{"formula": "cubic Ca3MgO", "sg": "Pm-3m", "xc": "r2SCAN meta-GGA", "λ_ep⟨(ħω)²⟩ in r²SCAN, including any correction for spin–orbit coupling [meV²]": 90, "logarithmically averaged phonon energy ħω_log [meV]": 18.3}